trigonal Fe1 Pt1 Re1 (P3m1, no. 156) was studied in PET-OMat-S (machine-learned potential) (remark: not the ground state), where its stiffness matrix element C44 equals 99.55 GPa, its VRH Poisson's ratio equals 0.217, its aggregate compressional wave velocity V$_P$ equals 3.924 km s⁻¹, its transverse wave speed c$_T$ in a polycrystalline solid equals 2.358 km s⁻¹ and its Debye temperature derived from elastic moduli equals 321.1 K.
rhombohedral Cd2 Se2 Te3 Zn3 (R3m, no. 160) was studied in Stillinger-Weber (force field), where its stiffness matrix element C44 equals 24.43 GPa, its VRH Poisson's ratio equals 0.305, its aggregate compressional wave velocity V$_P$ equals 3.928 km s⁻¹, its transverse wave speed c$_T$ in a polycrystalline solid equals 2.082 km s⁻¹ and its Debye temperature derived from elastic moduli equals 228.0 K.
YIrCoO6 (P312) was studied in MACE-MPA-0 (machine-learned potential) (remark: not the ground state), where its stiffness matrix element C44 equals 58.45 GPa, its VRH Poisson's ratio equals 0.337, its aggregate compressional wave velocity V$_P$ equals 5.533 km s⁻¹, its transverse wave speed c$_T$ in a polycrystalline solid equals 2.741 km s⁻¹ and its Debye temperature derived from elastic moduli equals 398.2 K.
In3Ga3AlAs7 (R3m) was studied in PET-MAD-S 1.6 (machine-learned potential), where its stiffness matrix element C44 equals 28.80 GPa, its VRH Poisson's ratio equals 0.273, its hardness (Vickers, empirical estimate) equals 4.841 GPa, its aggregate compressional wave velocity V$_P$ equals 4.442 km s⁻¹, its transverse wave speed c$_T$ in a polycrystalline solid equals 2.484 km s⁻¹ and its Debye temperature derived from elastic moduli equals 280.7 K.
Within PET-OMat-S (machine-learned potential), rhombohedral Cd8 S6 Se1 Te1 (R3m, no. 160) is found to have a stiffness matrix element C44 of 14.46 GPa, a VRH Poisson's ratio of 0.348, an aggregate compressional wave velocity V$_P$ of 3.807 km s⁻¹, a transverse wave speed c$_T$ in a polycrystalline solid of 1.838 km s⁻¹ and a Debye temperature derived from elastic moduli of 203.2 K.
Within PET-OMAD-S (machine-learned potential), tetragonal In1 N7 Sc6 (I4/mmm, no. 139) is found to have a stiffness matrix element C44 of 141.1 GPa, a VRH Poisson's ratio of 0.206, an aggregate compressional wave velocity V$_P$ of 8.749 km s⁻¹, a transverse wave speed c$_T$ in a polycrystalline solid of 5.324 km s⁻¹ and a Debye temperature derived from elastic moduli of 779.0 K.
tetragonal Ag1 Ga1 S4 Zn2 (I$\bar{4}$2m, no. 121) was studied in PET-OMat-S (machine-learned potential), where its stiffness matrix element C44 equals 35.24 GPa, its VRH Poisson's ratio equals 0.321, its aggregate compressional wave velocity V$_P$ equals 4.836 km s⁻¹, its transverse wave speed c$_T$ in a polycrystalline solid equals 2.485 km s⁻¹ and its Debye temperature derived from elastic moduli equals 299.7 K.
hexagonal C3 Mo1 V1 W1 (P$\bar{6}$, no. 174) was studied in PET-OMat-S (machine-learned potential), where its stiffness matrix element C44 equals 189.0 GPa, its VRH Poisson's ratio equals 0.247, its aggregate compressional wave velocity V$_P$ equals 7.840 km s⁻¹, its transverse wave speed c$_T$ in a polycrystalline solid equals 4.545 km s⁻¹ and its Debye temperature derived from elastic moduli equals 695.7 K.
Within GGA-PBEsol, CuAu-ordered CuInS$_2$ is found to have a stiffness matrix element C44 of 35.64 GPa, a VRH Poisson's ratio of 0.345, an aggregate compressional wave velocity V$_P$ of 4.801 km s⁻¹, a transverse wave speed c$_T$ in a polycrystalline solid of 2.335 km s⁻¹ and a Debye temperature derived from elastic moduli of 284.2 K. Measurements on CuInS2 (I-42d) find a Debye temperature of 273 K (T -> 0 K).
tetragonal Ba2 Ge1 O6 Zr1 (P4/mmm, no. 123) was studied in rigid-ion Morse (force field), where its stiffness matrix element C44 equals 108.9 GPa, its VRH Poisson's ratio equals 0.254, its aggregate compressional wave velocity V$_P$ equals 7.020 km s⁻¹, its transverse wave speed c$_T$ in a polycrystalline solid equals 4.031 km s⁻¹ and its Debye temperature derived from elastic moduli equals 560.2 K.
Within PET-OMAD-S (machine-learned potential), SrMgZn2Ge2 (P-3m1) is found to have a stiffness matrix element C44 of 21.34 GPa, a VRH Poisson's ratio of 0.307, an aggregate compressional wave velocity V$_P$ of 4.056 km s⁻¹, a transverse wave speed c$_T$ in a polycrystalline solid of 2.141 km s⁻¹ and a Debye temperature derived from elastic moduli of 262.1 K.
Within MACE-MPA-0 (machine-learned potential), trigonal Ag2 Bi1 Ga1 O4 (P$\bar{3}$m1, no. 164) is found to have a stiffness matrix element C44 of 15.00 GPa, a VRH Poisson's ratio of 0.391, an aggregate compressional wave velocity V$_P$ of 4.114 km s⁻¹, a transverse wave speed c$_T$ in a polycrystalline solid of 1.738 km s⁻¹ and a Debye temperature derived from elastic moduli of 234.7 K.
Within MACE-MPA-0 (machine-learned potential), tetragonal Hg1 Se1 Te4 Zn4 (I$\bar{4}$, no. 82) is found to have a stiffness matrix element C44 of 27.14 GPa, a VRH Poisson's ratio of 0.309, an aggregate compressional wave velocity V$_P$ of 3.421 km s⁻¹, a transverse wave speed c$_T$ in a polycrystalline solid of 1.799 km s⁻¹ and a Debye temperature derived from elastic moduli of 193.3 K.
MgYIr2Ga2 (P-3m1) was studied in PET-OMat-S (machine-learned potential), where its stiffness matrix element C44 equals 43.05 GPa, its VRH Poisson's ratio equals 0.313, its aggregate compressional wave velocity V$_P$ equals 4.102 km s⁻¹, its transverse wave speed c$_T$ in a polycrystalline solid equals 2.139 km s⁻¹ and its Debye temperature derived from elastic moduli equals 272.2 K.
CaTiCu2Ge (I-4m2) was studied in PET-OMat-S (machine-learned potential), where its stiffness matrix element C44 equals 37.30 GPa, its VRH Poisson's ratio equals 0.320, its aggregate compressional wave velocity V$_P$ equals 4.848 km s⁻¹, its transverse wave speed c$_T$ in a polycrystalline solid equals 2.494 km s⁻¹ and its Debye temperature derived from elastic moduli equals 318.2 K.
tetragonal Cd1 Sc2 Si2 (P4/mbm, no. 127) was studied in PET-OMAD-S (machine-learned potential), where its stiffness matrix element C44 equals 80.40 GPa, its VRH Poisson's ratio equals 0.256, its aggregate compressional wave velocity V$_P$ equals 5.866 km s⁻¹, its transverse wave speed c$_T$ in a polycrystalline solid equals 3.361 km s⁻¹ and its Debye temperature derived from elastic moduli equals 424.4 K.